PBE+D3(BJ) gives W4S5Se3 (Pm) (Pm order with 45% unlike pairs) a theoretical band gap of 0.86 eV.

GGA-PBEsol predicts that hexagonal Ta3AlC2 (tantalum aluminum carbide) (P6_3/mmc) (+3.6% biaxial strain in the (0001) plane, other dimensions held) has a theoretical band gap of 0.00 eV.

HSE06@PBE predicts that monoclinic AlBN2 (Pm) (-1.2% biaxial strain in the (001) plane) has a theoretical band gap of 2.59 eV.

HSE03 gives orthorhombic Ge2Se2SnTe (Imm2) (+4.5% shear strain between [001] and [100]) (remark: doubtful: the step to a band edge, which was taken from another method's bands, may not hold here) a theoretical band gap of 0.29 eV.

DFT-LDA gives orthorhombic As4Cd2GeSn (Aem2) a theoretical band gap of 0.00 eV.

r²SCAN gives monoclinic InGaAl2O6 (indium gallium aluminum oxide) (Cm) a theoretical band gap of 3.18 eV.

r²SCAN predicts that orthorhombic TaCrN2 (tantalum chromium nitride) (Imm2) (on the lattice of TaNbN2) has a theoretical band gap of 0.00 eV.

HSE06@PBE predicts that tetragonal GeO5W (I4mm) has a theoretical band gap of 3.75 eV.

GW (G0W0@PBE) predicts that tetragonal BaSrZr2O6 (barium strontium zirconium oxide) (P4/mmm) has a theoretical band gap of 4.75 eV.

GW (G0W0@PBE) predicts that zinc-blende CdTe (F-43m) has a theoretical band gap of 1.15 eV. Experiment gives CdTe (F-43m) a band gap of 1.5 eV (zinc blende).

GGA-PBEsol gives cubic Fe (Fm-3m) (+1.6% biaxial strain in the (001) plane, other dimensions held) (remark: doubtful) a theoretical band gap of 0.00 eV. Experiment gives unstrained Fe (phase not stated) a band gap of 0 eV (a metal, no gap).

GGA-PBEsol gives monoclinic ordered Hf0.5Zr0.5O2 (P2_1) a theoretical band gap of 4.05 eV.